Task: estimate the PBE result for rhombohedral ordered LiCl$_{0.75}$Br$_{0.25}$ (space group R$\bar{3}$m).
Answer: unit cell dimension a 3.706 Å and c lattice constant 36.26 Å

Task: estimate the PBEsol result for cubic SrBi$_3$ (space group Pm$\bar{3}$m).
Answer: unit cell dimension a 4.987 Å, density 9.569 g/cm^3, mean distance to the closest neighbouring atom 3.526 Å and shortest interatomic distance 3.526 Å
Experiment gives it a = 5.042 Å (L1_2).